1. rhombohedral Nb8Rh (No. 148), (5-4-13) surface plane: DFT-r2SCAN surface energy 2.59 J/m2
2. VMn2B4 (Immm), (015) surface: DFT-r2SCAN work function 4.56 eV